First-principles data

## amorphous Ga2O3, Ga atom (with a share of the trapped electrons; neighbours O at 1.90 and 1.95 Å; H at 1.68 Å; nearest metal Ga at 2.47 Å; 1.2 Å from the defect) at an O vacancy with one H 2.4 Å away (charge -1; as H on metal; the missing O was bonded to 4 Ga; the metals nearest to the vacant site are Ga at 1.2 Å, Ga at 1.5 Å, Ga at 3.2 Å, Ga at 3.4 Å and Ga at 3.4 Å)
HSE06 ΔSCF on r²SCAN geometries results
remark: not checked against measurements; a learned potential made the glass; metals trap two of the electrons; without the cell's charged background, about 0.2 eV higher per unit of positive charge
Ga 2p BE shift vs. mean Ga BE of the defect-free film: -0.02 eV

## HCOOH(ads) → HCOO(ads) + H(ads) on Rh(211) at a CH₂CHCH₂ precoverage of 2.8 nm⁻², slab cell with a surface area of 1.07 nm²
RPBE//rev-vdW-DF2 results
remark: any barrier to entering the layer is left out
saddle-point energy with respect to the gaseous reactant: 0.69 eV

## reaction of HCl with the hafnium silicate model compound HfF₃-OSi(OH)₃ to break the Hf–O bond under aqueous conditions, 3 extra explicit H2O, [preassociated etchant] = 1 M, via initial coordination of the entering group to the metal
PBE0-D3(BJ)/SMD//B3LYP-D4 results
remark: this method missed its lab check; in ωB97M-V/SMD it lies below a neighboring minimum, so is no barrier from that side; includes the metal's uptake of water; the metal may hold too few waters; forms with a further bridge, which can be much lower, were left out
ΔG of TS2 vs. separated reactants (H transfer, 25 °C): -58.9 kJ mol⁻¹

## interstitial Rh atom in Si-rich hydrogenated amorphous silicon nitride (a-SiN:H) containing 13 at.% H, averaged over cells with only the lowest-energy site of each counted
PBEsol on r²SCAN geometries results
remark: not checked against measurements; the glass is a bond-switching model
(1−/1+) transition level above the valence band: 0.84 eV

## single W adatom on Mn-substituted Cu(111) (Mn in 1/4 of the top layer)
PBEsol results
remark: not checked against measurements; functionals disagree on its spin; the added element's arrangement is assumed
activation barrier for atomic exchange between the adatom and the surface layer: 1.456 eV

## 5-layer MoSe₂ in AbA BcB CaC BcB CaC stacking, stacking sequence read from the bottom up, capital letters denote anions
optB86b-vdW results
remark: not checked against measurements; sensitive to the choice of valence shells
interlayer gap d between layers 1 and 2 from the bottom, measured between facing atomic planes: 3.167 angstrom
interlayer gap d between layers 2 and 3 from the bottom, measured between facing atomic planes: 3.167 angstrom
interlayer gap d between layers 3 and 4 from the bottom, measured between facing atomic planes: 3.169 angstrom
interlayer gap d between layers 4 and 5 from the bottom, measured between facing atomic planes: 3.169 angstrom

## amorphous SiO₂ with 1.4 × 10¹⁴ free OH groups/cm², etch step (*O)3Si(OH) + HF(g) + HF(g) → (*O)3SiF + HF(g) + H2O(g) (HF replacing OH, with a second HF as the proton's relay), reacting Si initially has O nearest neighbors at 1.62, 1.64, 1.64 and 1.66 Å and loses its bond to the one at 1.62 Å, 1.45 nm² cell
transition-state theory on HSE06-D3(BJ)//r²SCAN+rVV10 results
remark: r2SCAN+rVV10 missed its lab check on barriers; one patch of a glass that a learned potential made; one site of one small amorphous model; other bonds change too; the surface is metastable, as it has a lower form
log10(k/s⁻¹) for barrier crossing from the adsorbed state at 25 °C: -4.3
log10(k/s⁻¹) for barrier crossing from the adsorbed state at 250 °C: 2.4
log10(k/s⁻¹) for barrier crossing from the adsorbed state at 600 °C: 6.0

## 4H-SiC (P63mc), B on Si's site next to Mg on Si's site, in its lowest form at each charge
r2SCAN results
remark: the spin is unsure; not checked against measurements
minimum principal component of the elastic dipole tensor for q = 0 (positive = expansive): -1.1 eV
P_2 (q = 0), elastic dipole tensor eigenvalue with P_1 ≤ P_2 ≤ P_3 (positive for expansion): 1.0 eV
maximum eigenvalue of the elastic dipole tensor P_ij for q = 0 (positive = expansive): 3.4 eV